Crystal  System  Theory  Remark  Result
(NH2 + H)/Si(100)-(2×1) (one pair per dimer, all NH2 on one side of the row)  surface Si atom (bonded to 3 Si, and to F of the adsorbate; 2.9 Å below the adsorbate-free surface's top heavy atom; one of 2 alike) beside reacted ClF3 (split into Cl (on Si) and 3 × F (on Si)), coverage = 0.85/nm2  r2SCAN+rVV10  other products may be lower  smallest bond length d(Si–Si) 2.33 Å; length of the longest silicon–silicon bond 2.39 Å; length of the Si-F bond to the adsorbed species 1.62 Å
bare C54-TiSi2(001)  surface Si atom (bonded to 3 Si and 4 Ti, and to O of the adsorbate; level with the adsorbate-free surface's top heavy atom) beside intact adsorbed EtCOOH, coverage 0.64 per nm²  r2SCAN+rVV10  the thin slab distorts; the surface is metastable, as it has a lower form; a bond of the surface opens  smallest bond length d(Si–Si) 2.51 Å; length of the longest silicon–silicon bond 2.62 Å; shortest Si–Ti bond 2.58 Å; max. Si-Ti bond distance 2.97 Å; length of the Si-O bond to the adsorbed species 1.82 Å